In₃Ni₂ (P3̄m1, no. 164) ((0001) biaxial strain, ε = +2%) was studied in PBE (remark: doubtful), where its total energy per atom referenced to zero strain equals 8.002 meV/atom.

TiSiC2 (P3m1) (+1% biaxial strain in the (0001) plane) was studied in PBEsol, where its total energy per atom referenced to zero strain equals 2.674 meV/atom and its direction-averaged in-plane stress σ_ip (positive for tension) equals 3.718 GPa.

FFeO₃Sr₂ (P4/nmm, no. 129) ((001) biaxial strain, ε = +1%) was studied in MACE-MPA-0 (machine-learned potential), where its total energy per atom referenced to zero strain equals 1.594 meV/atom and its direction-averaged in-plane stress σ_ip (positive for tension) equals 1.720 GPa.

Within MACE-MPA-0+D3(BJ) (machine-learned potential), GeO₆Si₂ (C222, no. 21) ((001) biaxial strain, ε = +0.75%) is found to have a total energy per atom referenced to zero strain of 0.609 meV/atom and a direction-averaged in-plane stress σ_ip (positive for tension) of 0.896 GPa.

SiO2 (P6222) (+2% biaxial strain in the (10-10) plane) was studied in MACE-MPA-0 (machine-learned potential), where its total energy per atom referenced to zero strain equals 7.475 meV/atom and its direction-averaged in-plane stress σ_ip (positive for tension) equals 4.264 GPa.

Ba2ZnBi2 (Ibam) (-1.5% biaxial strain in the (010) plane) was studied in MACE-MPA-0 (machine-learned potential), where its total energy per atom referenced to zero strain equals 3.562 meV/atom and its direction-averaged in-plane stress σ_ip (positive for tension) equals -1.022 GPa.

Within PET-OMat-S (machine-learned potential), BaO₆PbSrTi (Pmm2, no. 25) ((001) biaxial strain, ε = +2.4%) is found to have a total energy per atom referenced to zero strain of 11.44 meV/atom and a direction-averaged in-plane stress σ_ip (positive for tension) of 5.016 GPa.

MgO₂Zn (R3̄m, no. 166) (+4.5% [0001] uniaxial strain, lateral dimensions fixed) was studied in MACE-MPA-0 (machine-learned potential), where its total energy per atom referenced to zero strain equals 17.73 meV/atom and its applied uniaxial stress (σ > 0 for tension) equals 12.33 GPa.

Within SevenNet-0 (machine-learned potential), AlCu₂InO₄ (C2/m, no. 12) ((001) biaxial strain, ε = -0.5%) is found to have a total energy per atom referenced to zero strain of 0.501 meV/atom and a direction-averaged in-plane stress σ_ip (positive for tension) of -1.312 GPa.

Within PET-OMat-S (machine-learned potential), Co₃Ga₃MnPb (R3, no. 146) (+2% (0001) biaxial strain, out-of-plane dimension fixed) (remark: doubtful: it relaxed to a cell whose proportions differ from the given one's by over 8%) is found to have a total energy per atom referenced to zero strain of 6.647 meV/atom and a direction-averaged in-plane stress σ_ip (positive for tension) of 3.403 GPa.

HfVO4 (Pc) (-3% biaxial strain in the (001) plane, other dimensions held) was studied in PET-OMat-S (machine-learned potential), where its total energy per atom referenced to zero strain equals 30.91 meV/atom and its direction-averaged in-plane stress σ_ip (positive for tension) equals -16.03 GPa.

Ag₃In₃Mg₂ (P6̄m2, no. 187) ((0001) biaxial strain, ε = +1.2%) was studied in PET-OMat-S (machine-learned potential), where its total energy per atom referenced to zero strain equals 0.966 meV/atom and its direction-averaged in-plane stress σ_ip (positive for tension) equals 0.597 GPa.

zinc-blende GaSb ((001) biaxial strain, ε = +4.5%) was studied in PBEsol, where its total energy per atom referenced to zero strain equals 26.14 meV/atom and its direction-averaged in-plane stress σ_ip (positive for tension) equals 3.197 GPa.

hexagonal Cl₃La ((0001) biaxial strain, ε = -0.8%) was studied in CHGNet 0.3.0 (machine-learned potential), where its total energy per atom referenced to zero strain equals 0.321 meV/atom and its direction-averaged in-plane stress σ_ip (positive for tension) equals -0.236 GPa.

Within r2SCAN, Ba₂LaO₆Sb (R3̄, no. 148) ((0001) biaxial strain, ε = -2%) is found to have a total energy per atom referenced to zero strain of 8.236 meV/atom and a direction-averaged in-plane stress σ_ip (positive for tension) of -3.989 GPa.

Within SevenNet-0 (machine-learned potential), Au₄Ru (R3̄m, no. 166) ((0001) biaxial strain, ε = -0.75%) is found to have a total energy per atom referenced to zero strain of 1.438 meV/atom and a direction-averaged in-plane stress σ_ip (positive for tension) of -1.874 GPa.

Within GFN1-xTB (tight binding), wurtzite BeTe ((0001) biaxial strain, ε = -1.5%) is found to have a total energy per atom referenced to zero strain of 6.603 meV/atom and a direction-averaged in-plane stress σ_ip (positive for tension) of -3.378 GPa.

CdMgTe₂ (I4̄2d, no. 122) (+2% strain applied along the [001] axis) was studied in PBE, where its total energy per atom referenced to zero strain equals 0.966 meV/atom and its applied uniaxial stress (σ > 0 for tension) equals 0.473 GPa.

HfAsI (P3m1) (-1% biaxial strain in the (0001) plane) was studied in PBE+D3(BJ), where its total energy per atom referenced to zero strain equals 1.941 meV/atom and its direction-averaged in-plane stress σ_ip (positive for tension) equals -1.131 GPa.

cubic BaO₃Ti (Pm3̄m, no. 221) (+3% [111] uniaxial strain, lateral dimensions fixed) was studied in PET-OMAD-S (machine-learned potential), where its total energy per atom referenced to zero strain equals 11.17 meV/atom and its applied uniaxial stress (σ > 0 for tension) equals 9.219 GPa.

Within RPBE, Cd₆HgTe₇ (R3m, no. 160) (+3% strain applied along the [0001] axis) is found to have a total energy per atom referenced to zero strain of 4.301 meV/atom and an applied uniaxial stress (σ > 0 for tension) of 1.251 GPa.

Within PET-OMAD-S (machine-learned potential), O₅Ta₂ (Pmmn, no. 59) (-0.75% strain applied along the [010] axis) (remark: doubtful) is found to have a total energy per atom referenced to zero strain of 0.634 meV/atom and an applied uniaxial stress (σ > 0 for tension) of -1.927 GPa.

BiMg₂SbYb (P3m1, no. 156) (-2.25% [0001] uniaxial strain, lateral dimensions fixed) was studied in SevenNet-l3i5 (machine-learned potential), where its total energy per atom referenced to zero strain equals 2.776 meV/atom and its applied uniaxial stress (σ > 0 for tension) equals -1.313 GPa.

Within PBE+D3(BJ), HfSnS4 (P2/m) (+1.5% biaxial strain in the (100) plane) is found to have a total energy per atom referenced to zero strain of 3.945 meV/atom and a direction-averaged in-plane stress σ_ip (positive for tension) of 1.965 GPa.

NbO₈Ti₃ (C2/m, no. 12) (-3% (001) biaxial strain, out-of-plane dimension fixed) was studied in PBEsol, where its total energy per atom referenced to zero strain equals 33.08 meV/atom and its direction-averaged in-plane stress σ_ip (positive for tension) equals -16.07 GPa.

B2NP (R3m) (+1.5% biaxial strain in the (0001) plane) was studied in optB88-vdW, where its total energy per atom referenced to zero strain equals 6.186 meV/atom and its direction-averaged in-plane stress σ_ip (positive for tension) equals 7.197 GPa.

Within PBEsol, AsIn₃P₂ (P3m1, no. 156) ((0001) biaxial strain, ε = -1.5%) is found to have a total energy per atom referenced to zero strain of 5.028 meV/atom and a direction-averaged in-plane stress σ_ip (positive for tension) of -2.061 GPa.

Within PET-OMat-S+D3(BJ) (machine-learned potential), Hf3ZrO8 (Amm2) (+0.75% biaxial strain in the (001) plane) is found to have a total energy per atom referenced to zero strain of 2.225 meV/atom and a direction-averaged in-plane stress σ_ip (positive for tension) of 4.239 GPa.

CN₂Ti₃ (C2/m, no. 12) ((001) biaxial strain, ε = -2%) was studied in PET-OMat-S (machine-learned potential), where its total energy per atom referenced to zero strain equals 13.66 meV/atom and its direction-averaged in-plane stress σ_ip (positive for tension) equals -11.49 GPa.

AsIrPPb (P3m1, no. 156) ((0001) biaxial strain, ε = -2%) was studied in PET-OMat-S (machine-learned potential), where its total energy per atom referenced to zero strain equals 2.941 meV/atom and its direction-averaged in-plane stress σ_ip (positive for tension) equals -0.917 GPa.

Within PET-OMat-S (machine-learned potential), IrRu (P6̄m2, no. 187) ((101̄0) biaxial strain, ε = +1%) is found to have a total energy per atom referenced to zero strain of 5.356 meV/atom and a direction-averaged in-plane stress σ_ip (positive for tension) of 5.920 GPa.

Within MACE-MPA-0+D3(BJ) (machine-learned potential), Pb3ZrTi2O9 (Pm) (+2.4% biaxial strain in the (001) plane) is found to have a total energy per atom referenced to zero strain of 8.746 meV/atom and a direction-averaged in-plane stress σ_ip (positive for tension) of 4.194 GPa.